A Zn atom (bonded to 4 O; 2.56 Å from the defect) at interstitial H (charge -1; as a hydroxyl; nearest metals Zn at 2.4 Å, Zn at 2.5 Å, Zn at 2.6 Å, In at 3.1 Å and Ga at 3.3 Å) in InGaZnO<sub>4</sub> (amorphous, low density, 5.24 g/cm³) was studied in HSE06 on r²SCAN geometries (remark: such values missed their lab check; a learned potential made the glass; metals trap two of the electrons, and in HSE06 such forms are almost never as stable as charge +1; includes a lasting rearrangement of the glass), where its ⁶⁷Zn NQCC (C_Q) equals -33.6 MHz.